Calculations on K3AlGa2Sb3H3 (Cm) with r2SCANh (remark: doubtful: it includes the strain energy of another functional's geometry) yield a ΔH<sub>mix</sub> relative to KAlSbH (R3m) and KGaSbH (R3m) of 1.186 meV per atom.